First-principles data

Crystal & Case & Functional & Remark & Result \\
\hline
bare W(110) slab & reaction [C5H7O2]* + Hf(MeCp)2Me(OMe) → Me* + [C5H7O2]Hf(MeCp)2(OMe)* (Hf(MeCp)2Me(OMe) = methoxo(methyl)bis(methylcyclopentadienyl)hafnium) at a full inhibitor layer of acetylacetone (enol) (bound by Hacac → C5H7O2* + ½ H2; 2.7 per nm²), 1.48 nm² supercell, gas pressure 10 Pa & transition-state theory on r²SCAN+rVV10 & not checked against measurements; an unconfirmed saddle; with estimated vibrations & log₁₀ of the Arrhenius prefactor for the surface reaction starting from the adsorbed state, in s⁻¹, at 250 °C 9.7; base-10 logarithm of the unimolecular rate constant from the adsorbed state in s⁻¹ at 250 °C -17.1 \\
a-SiO2 with a surface OH coverage of 4.1 per nm² & reaction O-H* + Si(OH)(OtBu)3 → O-Si(OtBu)3* + H2O (Si(OH)(OtBu)3 = tris(tert-butoxy)(hydroxy)silane), 1.45 nm² supercell, gas pressure 10 Pa & transition-state theory on r²SCAN+rVV10 & this method missed its lab check on sticking probabilities; one patch of a glass that a learned potential made; the slab has a lower form; with estimated vibrations & log₁₀ of the Arrhenius prefactor for the surface reaction starting from the adsorbed state, in s⁻¹, at 250 °C 12.6; base-10 logarithm of the unimolecular rate constant from the adsorbed state in s⁻¹ at 250 °C -2.5 \\
bare Cu(111) slab & reaction HfCp2Cl2 → Hf(C5H5)2Cl* + Cl* (HfCp2Cl2 = dichlorobis(cyclopentadienyl)hafnium) at a full inhibitor layer of acetic acid (bound by AcOH → C2H3O2* + ½ H2; 6.7 per nm²), less one molecule per cell,, 1.48 nm² supercell, gas pressure 10 Pa & transition-state theory on r²SCAN+rVV10 & not checked against measurements; the inhibitors move aside, over an unknown barrier; with estimated vibrations & log₁₀ of the Arrhenius prefactor for the surface reaction starting from the adsorbed state, in s⁻¹, at 250 °C 12.6; base-10 logarithm of the unimolecular rate constant from the adsorbed state in s⁻¹ at 250 °C -2.7 \\
bare Ru(0001) & reaction Ru(dmbd)(CO)3 → Ru(dmbd)(CO)2* + CO* (Ru(dmbd)(CO)3 = tricarbonyl(2,3-dimethylbutadiene)ruthenium) at a full inhibitor layer of trimethoxy(propyl)silane (bound by Si(nPr)(OMe)3 → SiC6H15O3* + ½ H2; 1.9 per nm²), 1.57 nm² cell, gas at 10 Pa & transition-state theory on r²SCAN+rVV10 & not checked against measurements; from a constrained structure, not a true saddle; the inhibitors move aside, over an unknown barrier; the top may be a constrained point on the way into the layer; with estimated vibrations & log₁₀ of the Arrhenius prefactor for the surface reaction starting from the adsorbed state, in s⁻¹, at 250 °C 12.1; base-10 logarithm of the unimolecular rate constant from the adsorbed state in s⁻¹ at 250 °C -13.4 \\
amorphous HfO2 with 6.7 OH per nm² & reaction CF3C2H4SH → C3H4F3S* + H* (by S-H scission), 1.19 nm² cell, gas at 10 Pa & transition-state theory on r²SCAN+rVV10 & this method missed its lab check on sticking probabilities; one patch of a glass that a learned potential made; with estimated vibrations & log₁₀ of the Arrhenius prefactor for the surface reaction starting from the adsorbed state, in s⁻¹, at 250 °C 13.6; base-10 logarithm of the unimolecular rate constant from the adsorbed state in s⁻¹ at 250 °C 12.9 \\
bare Mo(110) slab & reaction MoCl5 → MoCl4* + Cl* at a full inhibitor layer of ethanethiol (bound by EtSH → C2H5S* + ½ H2; 5.9 per nm²), 1.54 nm² supercell, gas pressure 10 Pa & transition-state theory on r²SCAN+rVV10 & not checked against measurements; each molecule is taken to wait as the bound ion; from a constrained structure, not a true saddle; the adsorbed precursor is ionized, so this holds only at about one per cell; the inhibitors move aside, over an unknown barrier; the top may be a constrained point on the way into the layer; with estimated vibrations & log₁₀ of the Arrhenius prefactor for the surface reaction starting from the adsorbed state, in s⁻¹, at 400 °C 12.4; base-10 logarithm of the unimolecular rate constant from the adsorbed state in s⁻¹ at 400 °C 2.0 \\
bare TiN(100) & reaction [C6H6N]* + Hf(NMe2)4 → NMe2* + [C6H6N]Hf(NMe2)3 (Hf(NMe2)4 = tetrakis(dimethylamido)hafnium) at a full inhibitor layer of aniline (bound by aniline → C6H6N* + ½ H2; 4.5 per nm²), 1.78 nm² cell, gas at 10 Pa & transition-state theory on r²SCAN+rVV10 & not checked against measurements; from a constrained structure, not a true saddle; its electronic state is in doubt; with estimated vibrations & log₁₀ of the Arrhenius prefactor for the surface reaction starting from the adsorbed state, in s⁻¹, at 250 °C 7.8; base-10 logarithm of the unimolecular rate constant from the adsorbed state in s⁻¹ at 250 °C -30.3 \\
amorphous Si3N4 film surface with NH2 and NH site densities of 4.3 and 4.3 nm⁻², respectively & reaction [CHO2]* + Ru(EtCp)2 → EtCp* + [CHO2]Ru(EtCp) (Ru(EtCp)2 = bis(ethylcyclopentadienyl)ruthenium) at a full inhibitor layer of HCOOH (bound by HCOOH + NH2* → CHO2* + NH3; 4.3 per nm²), less one molecule per cell,, 1.16 nm² supercell, gas pressure 10 Pa & transition-state theory on r²SCAN+rVV10 & not checked against measurements; a higher saddle may lie on the way; crowded by its periodic images; from a constrained structure, not a true saddle; its edge-sharing tetrahedra may be unusually reactive; one patch of a glass that a learned potential made; the slab has a lower form; with estimated vibrations & log₁₀ of the Arrhenius prefactor for the surface reaction starting from the adsorbed state, in s⁻¹, at 250 °C 12.9; base-10 logarithm of the unimolecular rate constant from the adsorbed state in s⁻¹ at 250 °C -27.4 \\
a-TiO2 with a surface OH coverage of 4.1 per nm² & reaction O-[C4H12NSi]* + MoCl5 → O-MoCl4* + [C4H12NSi]Cl* at a full inhibitor layer of bis(dimethylamino)dimethylsilane (bound by SiMe2(NMe2)2 + H* → SiC4H12N* + C2H7N; 2.0 per nm²), less one molecule per cell,, 1.46 nm² supercell, gas pressure 10 Pa & transition-state theory on r²SCAN+rVV10 & not checked against measurements; an unconfirmed saddle; one patch of a glass that a learned potential made; with estimated vibrations & log₁₀ of the Arrhenius prefactor for the surface reaction starting from the adsorbed state, in s⁻¹, at 400 °C 13.2; base-10 logarithm of the unimolecular rate constant from the adsorbed state in s⁻¹ at 400 °C 0.3 \\
hydroxylated ZrO2(-111) in the monoclinic phase, with 4.5 bridging OH/nm² & reaction O-H* + MoCl5 → O-MoCl4* + HCl at a full inhibitor layer of butylphosphonic acid (bound by BuPO3H2 + OH* → PC4H10O3* + H2O; 4.5 per nm²), less one molecule per cell,, 1.33 nm² supercell, gas pressure 10 Pa & transition-state theory on r²SCAN+rVV10 & not checked against measurements; an unconfirmed saddle; the reference layer relaxed to a lower form; with estimated vibrations & log₁₀ of the Arrhenius prefactor for the surface reaction starting from the adsorbed state, in s⁻¹, at 400 °C 12.4; base-10 logarithm of the unimolecular rate constant from the adsorbed state in s⁻¹ at 400 °C 1.8 \\
Cu2O(100) with bridging OH at an areal density of 5.6/nm², standing in for copper's native oxide & reaction [C2H5O]* + Hf(NMe2)4 → NMe2* + [C2H5O]Hf(NMe2)3 (Hf(NMe2)4 = tetrakis(dimethylamido)hafnium) at a full inhibitor layer of ethanol (bound by EtOH + OH* → C2H5O* + H2O; 5.6 per nm²), less one molecule per cell,, 1.43 nm² supercell, gas pressure 10 Pa & transition-state theory on r²SCAN+rVV10 & not checked against measurements; from a constrained structure, not a true saddle; with estimated vibrations & log₁₀ of the Arrhenius prefactor for the surface reaction starting from the adsorbed state, in s⁻¹, at 250 °C 8.8; base-10 logarithm of the unimolecular rate constant from the adsorbed state in s⁻¹ at 250 °C -12.6 \\